{"formula": "monoclinic Na₂HfCl₄Br₂", "sg": "C2/m", "xc": "HSE06 hybrid DFT", "calculated energy gap [eV]": 5.1}
{"formula": "HPC-Bi₂O₃", "xc": "M08-HX", "calculated energy gap [eV]": 5.2, "experimental value": "Bi2O3 (α): band gap = 2.85 eV (indirect)"}
{"formula": "rhombohedral In₇PAs₆", "sg": "R3m", "xc": "HSE03", "calculated energy gap [eV]": 0.3}
{"formula": "Ti2NbHfSi4", "sg": "Pmmm", "xc": "HSE06 hybrid DFT", "calculated energy gap [eV]": 0.0}
{"formula": "Mg2CoSn", "sg": "P63/mmc", "case": "+1% biaxial strain in the (0001) plane, other dimensions held", "xc": "HSE06 hybrid DFT", "calculated energy gap [eV]": 0.0}
{"formula": "triclinic C₈H₆O₄", "sg": "P1̄", "case": "at 2 GPa", "xc": "HSE06+D3(BJ)", "calculated energy gap [eV]": 3.6}
{"formula": "2H-WS₂", "case": "+3.6% shear strain between [1-100] and [0001]", "xc": "DD-r²SCANH", "calculated energy gap [eV]": 1.7, "experimental value": "unstrained WS2 (P63/mmc): band gap = 1.4 eV (indirect, bulk)"}
{"formula": "hexagonal intermetallic Ni₃Co", "sg": "P6₃/mmc", "case": "+2.4% biaxial strain in the (0001) plane", "xc": "HSE06 hybrid DFT", "calculated energy gap [eV]": 0.0}
{"formula": "tetragonal intermetallic MnCo₃Al₂Ga₂", "sg": "P4/mmm", "case": "P4/mmm order with 17% unlike pairs", "xc": "TM", "calculated energy gap [eV]": 0.0}
{"formula": "HfW4Si3C8", "sg": "P3m1", "case": "+3% biaxial strain in the (0001) plane", "xc": "HSE06 hybrid DFT", "calculated energy gap [eV]": 0.0}
{"formula": "trigonal vanadium molybdenum oxide (VMo₂O₈)", "sg": "P3̄m1", "xc": "r2SCAN meta-GGA", "calculated energy gap [eV]": 0.0}
{"formula": "rhombohedral hafnium indium nitride (Hf₂InN)", "sg": "R3̄m", "case": "-1% uniaxial strain along [11-20]", "xc": "DFT (PBEsol)", "calculated energy gap [eV]": 0.0}
{"formula": "monoclinic MgGa₂SiAs₄", "sg": "C2", "xc": "LC-ωPBE", "calculated energy gap [eV]": 5.8}
{"formula": "n-butane (C₄H₁₀)", "case": "at 1 GPa", "xc": "SCC-DFTB+LJ (tight binding)", "calculated energy gap [eV]": 12.8}
{"formula": "monoclinic barium antimonide (BaSb₃)", "sg": "P2₁/c", "xc": "evGW@r²SCAN", "calculated energy gap [eV]": 1.0}
{"formula": "monoclinic hafnium tin platinum selenide (HfSn₂PtSe₈)", "sg": "P2/m", "xc": "r²SCAN+D3(BJ)", "calculated energy gap [eV]": 0.5}